Formula & Space group & System & Functional & Remark & Result \\
\hline
Nb2Te & P4/nmm, #129 & two-dimensional structure, 1 layer & rev-vdW-DF2 & - & work function 4.02 eV \\
A15 Mo3Al & Pm-3n & Ru substituting for Mo, 1 in 24 & DFT (PBEsol) & - & substitution energy 0.16 eV \\
La2PdCuGe2 & P-6m2 & - & PET-OMat-S (machine-learned potential) & - & elastic constant C44 27.00 GPa; Poisson's ratio (Hill average) 0.347; longitudinal speed of sound in a polycrystal 3.901 km/s; transverse speed of sound in a polycrystal 1.888 km/s; elastic Debye temperature 222.9 K \\
BaSO4 & Pnma, #62 & (100) slab, 8.8 Å film & DFT (r2SCAN) & - & surface energy 0.63 J/m² \\
TiW2Mn & P4/nmm & (100) surface, 8.6 Å film & v2-sregTM & doubtful & density of states within about 0.2 eV of the Fermi level 0.896 states/eV per atom \\
Ag5Cu2 & I4/mmm & neutral Ag interstitial, 35-atom cell, Ag-rich & DFT (PBEsol) & - & defect formation energy 2.49 eV \\
RuGaO4 & - & (001) surface slab, about 8 Å thick ({101} on the underlying tetragonal axes) & PBEsol+DMFT & - & largest lasting moment of a d shell in the paramagnet 1.127 μB; largest instantaneous moment of a d shell 1.918 μB; mass enhancement of the quasiparticles 2.280 \\
beta-Li3TaO4 & C2/c, #15 & Co at the Li position (CoLi) (site 3 of 3), 1 in 12 & hybrid DFT (HSE06) & - & substitution energy 2.66 eV \\
IrO2 & Pa-3, #205 & - & MS2 & - & density of states within about 0.4 eV of the Fermi level 0.627 states/eV per atom \\
Ca2TeCl2 & P-3m1, #164 & - & PET-MAD-S 1.6 (machine-learned potential) & - & energy of formation -2.41 eV per atom \\
Pd8CuIn2 & C2/m, #12 & (100) slab, 20.0 Å film & DFT (PBEsol) & - & density of states within about 0.2 eV of the Fermi level 0.594 states/eV per atom \\
La2ScPdO6 & C2/m, #12 & N at the O position (NO) (4-fold site), 1 in 18 & PBEsol+DMFT & - & largest lasting moment of a d shell in the paramagnet 0.721 μB; largest instantaneous moment of a d shell 1.173 μB \\